Computed values

| formula | space group | case | functional | remark | result |
|---|---|---|---|---|---|
| baddeleyite (zirconia) | - | complex formed by an oxygen vacancy and gallium on the zirconium site (V$_{O}$–Ga$_{Zr}$), charge 0, spin 1/2, on the O site with 3 Zr at a mean 2.09 Å, about C1 symmetry, nucleus: Zr with 6 O at 2.04 to 2.28 Å, 3.48 Å from the atom with the most spin | PBEsol on HSE06 geometries | hardly checked against measurements for such a metal; this charge is never the stable one; much of the isotropic part may be the PAW potential's error; the isotropic part is numerically unsure by about 3 MHz; the orbital term is left out, and may be large; the isotropic part lacks core polarization | isotropic component of the ⁹¹Zr hyperfine tensor -48.3 MHz |
| amorphous In-Ga oxide (In:Ga = 1:1) | - | O atom (neighbours Ga at 1.88 Å (which has 4 O), Ga at 1.93 Å (4 O), Ga at 1.95 Å (4 O); 2.36 Å from the defect) at an O vacancy holding one H (charge +1; as H on metal; the missing O was bonded to 2 In and 2 Ga; nearest metals Ga at 2.1 Å, In at 2.2 Å, Ga at 2.4 Å, In at 2.9 Å and In at 3.4 Å) | HSE06 on r2SCAN geometries | such values missed their lab check; a learned potential made the glass; the structure isn't a minimum in HSE06 | nuclear quadrupole coupling constant C_Q of ¹⁷O 6.94 MHz; quadrupole asymmetry parameter η 0.24 |
| InGaZnO4 | P2/m | Si on Ga's site next to a vacancy of In, with its cations ordered, on the In site with 6 O neighbours at a mean 2.19 Å, net spin 2 μB at charge 0 and 1 μB at charge -1 | HISS | one charge is never the lowest (negative U); the same atoms are lower as another defect; this method missed its lab check | acceptor ionization energy (0/-1) 1.60 eV; (0/-1) charge transition level below the CBM 2.44 eV |
| interstitial oxygen close to the interface of a-HfO$_2$ on 1L MoS$_2$ | - | 0.1 Å into the monolayer MoS2 from interface 2, bonded to 3 Hf at charge +2, bonded to 3 Hf at charge -2, Fermi level at the VBM of monolayer MoS2, against O2 molecules | HISS | one site in one model; the defect moves or rebonds away from this site; its depth differs with its charge; not checked against measurements | defect formation energy in charge state -2 3.58 eV |
| reactant complex of the gas-phase ligand exchange Cu(acac)2 + SiCl4 → Cu(acac)Cl + SiCl3OC(CH3)(CHC(CH3)(O)) | - | doublet; acac: acetylacetonate | PW6B95-D3(BJ)//ωB97X-D3(BJ) | not checked against measurements | H$_{rel}$ (298 K, separated reactants as zero) -24.7 kJ mol⁻¹ |
| HfZrO4 | Pc | Al on Zr's site next to F on O's site, polar orthorhombic phase, Hf and Zr in alternate (001) planes, charge -2, on the O site with 2 Zr at 2.04 to 2.16 Å and 1 Hf at 2.13 Å | r2SCAN meta-GGA | - | Q_O (Bader, single atom at r = 3.6 Å from the defect centre) -1.33 e; Q_O (Bader, single atom at r = 3.7 Å from the defect centre) -1.38 e; Q_Zr (Bader, single atom at r = 3.8 Å from the defect centre) 2.66 e; Q_Zr (Bader, single atom at r = 4.3 Å from the defect centre) 2.44 e |
| (101) surface of α-cristobalite SiO$_2$ with 4.9 Q³ silanols/nm² | - | band of the torsion of OH bonded to Si (one mode per cell) at the reacting site after the step O-MoCl4* + SiH4 → O-MoHCl3* + SiH3Cl (earlier: MoCl5 binds at O-H and loses Cl as HCl), 1.6 nm² cell | DFT (PBEsol) | not checked against measurements; the product may have lower forms | absolute IR intensity A per cell (E-field perpendicular to the surface) 2.7 km/mol |
| H-Ge(111) surface with each top Ge atom singly terminated | - | etch step (*Ge)SiBr3 + H2O(g) → *GeH + SiBr3(OH)(g) (H2O breaking the last Si-Ge back bond), 1.25 nm² cell | r2SCAN+rVV10 | this method missed its lab check on barriers | energy barrier from the adsorbed reactants to the transition state 1.65 eV; barrier height relative to the separated reactants 1.42 eV; backward barrier from the surface-bound products 2.13 eV; overall activation barrier including desorption (largest uphill energy difference from any state to a later one) 1.65 eV |
| elementary step AlH$_2$* → AlH* + H* on the Al/Cu-terminated η2-CuAl(001) surface, with cell axes ordered b < c < a | - | - | optB88-vdW//rev-vdW-DF2 | this method puts whole depositions too far uphill | reaction energy with each species adsorbed separately -0.02 eV |
| Si–Ge bond oxidation by aqueous H$_2$O$_2$/HF in the SiH(OH)$_2$-GeH$_3$ cluster model of SiGe | - | 3 further explicit waters, etchant at 1 mol/L, its parts already together, multistep oxidation | PBE0-D3(BJ)/SMD//B3LYP-D4 | this method missed its lab check | Gibbs free energy of association of the separated reactants into the reactant complex at 25 °C 6.3 kJ mol⁻¹; Gibbs free energy difference ΔG at 25 °C of transition state 1 (Si-O formation accompanied by H transfer) with respect to the sum of the isolated reactants 60.6 kJ mol⁻¹; Gibbs free energy of the first intermediate (adduct) relative to the separated reactants at 25 °C 58.9 kJ mol⁻¹; Gibbs energy ΔG of transition state 2 (transfer of hydrogen) relative to the infinitely separated reactants at 25 °C 63.3 kJ mol⁻¹; ΔG of the second intermediate vs. separated reactants (adduct, 25 °C) 45.9 kJ mol⁻¹; Gibbs free energy of TS3 relative to separated reactants, Ge-O formation with Si-Ge and O-O cleavage and H transfer, at 25 °C 68.6 kJ mol⁻¹ |
| the aqueous cleavage of the Si-Ge bond of SiF3-Ge(SiH3)3 (a cluster model of SiGe) by HF2⁻ | - | 3 further explicit waters, etchant at 1 mol/L, associative path | ωB97M-V/C-PCM//B3LYP-D4 | this method missed its lab check; the vibrations don't confirm a saddle | relative Gibbs energy of TS1 (Si-F formation, 25 °C, separated reactants taken as zero) 27.6 kJ mol⁻¹ |
| interstitial H in amorphous Ga-Zn-O with an Ga/Zn atomic ratio of 2/1 | - | mean over samples | r2SCAN + transition-state theory | a learned potential made the glass; the activation energy is too high, to judge by measurements | log10 of the defect diffusion coefficient in cm²/s for charge state +1 at 100 °C -17.2 |